- Si: silicon with 1 Sb added and 3 Si removed, in charge state +1, structure 986e05: PBEsol energy referenced to the starting point 0.00 eV